| crystal | space group | case | theory | remark | substitution energy E_sub [eV] |
|---|---|---|---|---|---|
| Ni3Sn | P63/mmc | Al substituting for Sn, 1 in 6 | DFT-PBEsol | - | -0.71 |
| AuCu3-type ScPd3 | - | Si_Pd, 1 out of 24 | DFT-PBEsol | doubtful | -1.32 |